DFT results

Formula, Symmetry, Case, Method, Binding energy of a single interstitial O atom [eV], Relaxation volume of one O interstitial [Å^3], Total magnetic moment of the cell with one extra O atom relative to the pristine cell [μB]
MgHg2Se3, "Imm2, no. 44", interstitial oxygen atom (O_{i}), r²SCAN+rVV10, 0.92, 5.2, 0.00